compound & symmetry & case & functional & remark & result \\
\hline
Cd3ZnSe2Te2 & Cm & (010) surface, 8.9 Å film & PW91 & - & computed minimum direct band gap 1.443 eV \\
SrPbHfTiO6 & I-4 & - & DFT-PBE & doubtful & hole effective mass (harmonic mean over directions) 1.305 m0 \\
AlGa3NAs3 & Cm & - & SevenNet-0 (machine-learned potential) & - & E_mix (ref. Ga4NAs3 and Al4NAs3, both I-42m) -5.725 meV/atom \\
Sb2SeTe2 & R3m & sheet, 1 layer thick & PBE+D3(BJ) & - & me* 0.11 m0 \\
TiW2 & Cmmm & (010) surface, 20.2 Å film & DFT-PBEsol & doubtful: it includes the strain energy of another functional's geometry & surface formation energy 2.9 J/m² \\
InAlN2 & Cm & O substituting for N (site 4 of 6), 1 in 18 & SevenNet-l3i5 (machine-learned potential) & - & substitution energy E_sub -2.4 eV \\
CoP & Pnma & - & DFT-r2SCAN & - & density of states N(E) averaged over approximately EF ± 0.2 eV 0.502 states/eV per atom \\
(010) BiSb surface & P21/m & d_slab = 11.2 Å & PET-MAD-S 1.6 (machine-learned potential) & - & surface formation energy 0.6 J/m² \\
ScInGa2O6 & R3 & - & DFT-PBEsol & - & a-axis lattice constant 5.193 Å; c 14.04 Å; ρ 6.008 g/cm^3; mean NN distance 1.977 Å; average distance between Ga and its 6 nearest neighbours 2.013 Å \\
(111) Cu3Au-type NaPb3 surface & - & d_slab = 16.8 Å & DFT-r2SCAN & - & surface formation energy 0.3 J/m² \\
(11-20) ordered Sn0.5Ge0.5 surface & R-3m & slab thickness 4.3 Å, H-passivated & DFT-PBEsol & - & conduction band minimum below the vacuum level 3.5 eV \\
In4GaSb5 & R3m & (11-20) surface, 9.3 Å film & DFT-PBE & - & E_vac − E_VBM 4.6 eV \\
Cu2AlGaO4 & P-3m1 & neutral Ga-on-Cu antisite defect (Ga_Cu), 32-atom supercell, referenced to the pure elements & SevenNet-l3i5+D3(BJ) (machine-learned potential) & - & formation enthalpy -0.3 eV \\
ordered Ge0.1875Si0.8125 & Cm & - & DFT-PBE & - & computed widest DOS gap near the Fermi level EF 0.511 eV; computed occupied-unoccupied gap 0.511 eV \\
(110) GeSe2 surface & I-42d & d_slab = 6.4 Å & DFT (LDA) & doubtful: it includes the strain energy of another functional's geometry & surface formation energy 0.6 J/m² \\
Ga3AlP3As & R3m & neutral P vacancy defect (v_P) (site 2 of 3), 32-atom supercell, referenced to the pure elements & PET-OMat-S (machine-learned potential) & - & formation enthalpy 3.1 eV \\